Simulation summary

DFT (PBEsol) predicts that CrC (#225) has a N(E) within ~0.2 eV of EF of 1.083 states/eV per atom, a mean Fermi velocity ⟨vF⟩ of 2.699 10⁵ m/s, a degree of spin polarisation around EF of 42.30 %, a maximum atom-resolved spin moment of 0.773 μB, a Voigt–Reuss–Hill shear modulus of 139.9 GPa and an aggregate Young's modulus Y (VRH) of 357.2 GPa.